a free-standing (010) film of 6 cation layers cut from polar orthorhombic (Pca21) Hf0.5Zr0.5O2, polar axis c, Hf and Zr in alternate planes, with 2 NH3 taken up on each face per 27 Å² cell / r2SCAN+rVV10 (remark: not checked against measurements) / surface stress component parallel to the 5.06 Å lattice vector (positive = tensile): -1.60 N/m / τ_⊥ (surface stress normal to the 5.06 Å cell edge, tension positive): -0.27 N/m / magnitude of the surface shear stress along the 5.06 Å cell edge: 0.08 N/m
Pca2_1 ZrO₂ (001) slab in vacuum (4 cation layers), polarization along c, 1 F⁻ adsorbed on the positive surface and 1 O replaced by F on the negative surface per 27 Å² cell / r2SCAN+rVV10 (remark: not checked against measurements) / surface stress component parallel to the 5.06 Å lattice vector (positive = tensile): 1.68 N/m / τ_⊥ (surface stress normal to the 5.06 Å cell edge, tension positive): -0.52 N/m / magnitude of the surface shear stress along the 5.06 Å cell edge: 2.30 N/m